We ran DFT-r2SCAN on a Ga atom (with a share of the trapped electrons; neighbours O at 1.83, 1.88 and 1.93 Å; nearest metal Ga at 2.42 Å; 2.96 Å from the defect) at interstitial H (charge -1; as a hydroxyl; nearest metals Ga at 2.4 Å, Zn at 2.6 Å, In at 2.6 Å, Ga at 3.0 Å and Ga at 3.1 Å) in low-density amorphous InGaZnO4 (4.75 g/cm³) (remark: not checked against measurements; a learned potential made the glass; metals trap two of the electrons, and in HSE06 such forms are almost never as stable as charge +1; includes a lasting rearrangement of the glass; without the cell's charged background, about 0.2 eV higher per unit of positive charge; with the core hole its sign may differ) and found that its Ga 1s BE shift (initial state only) vs. mean Ga BE of the defect-free film is -0.05 eV and its initial-state Ga 1s core-level binding energy shift relative to the same atom in the defect-free structure is -0.21 eV.